{"compound": "CaLa6Te8", "space_group": "Fm-3m", "method": "r2SCAN+rVV10", "barycentre of the filled part of the Te 5p band referenced to the Fermi energy [eV]": -3.52}
{"compound": "LaCuSi", "space_group": "P4/nmm, No. 129", "method": "DFT-r2SCAN", "calculated band gap [eV]": 0.00}
{"compound": "AgInP2Se6", "space_group": "P-31c, No. 163", "method": "r2SCAN+rVV10", "K/μ": 1.80, "longitudinal speed of sound [km s⁻¹]": 3.15, "sound velocity vT (shear mode) [km s⁻¹]": 1.78, "mean acoustic wave velocity [km s⁻¹]": 1.98, "Debye characteristic temperature [K]": 203, "minimum lattice thermal conductivity κ_min [W/m-K]": 0.44}
{"compound": "CaSc2Pd4Zn", "space_group": "R-3m", "method": "DFT-r2SCAN", "lightness in the CIE L*a*b* color space": 71, "a* (CIELAB colour)": -3, "CIELAB b*": 4, "C*ab": 5}